DFT results

1. the reaction Cu(P(CH3)3)(Cp)* → Cu(P(CH3)3)* + (Cp)* on Al-terminated θ-CuAl2(001) precovered with 6.6 CH3 per nm², 1.83 nm² cell: r2SCAN+rVV10//rev-vdW-DF2 (remark: the same calculation in rev-vdW-DF2 missed its lab check on clean surfaces' barriers; the saddle has no imaginary mode on a rigid slab; the surface itself rearranges; the layer rearranges into a higher form than its reference, and a lower one may exist; it binds differently on the clean surface) energy of the transition state less that on the clean surface, both relative to the gas 1.38 eV
2. reaction Ru(CH2CHCHCH2)(PhEt)* + O* → Ru(CH2CHCHCH)(PhEt)* + OH* on Ru(10-15) precovered with 5.9 O per nm², 1.69 nm² cell, PhEt: ethylbenzene: rev-vdW-DF2 (remark: this method missed its lab check on clean surfaces' barriers; the layer rearranges into a higher form than its reference, and a lower one may exist; the search may have missed a lower arrangement of the layer; the clean surface's cell may differ in width) energy of the transition state less that on the clean surface, both relative to the gas 1.39 eV